When Mg2HfGeO6 (#146) is calculated with evGW0@r2SCAN, the computed E_gap is 6.83 eV.

When a sheet of W2SeTe3 (Pm) (1 layer) is calculated with r2SCAN+rVV10, the computed E_gap is 0.00 eV.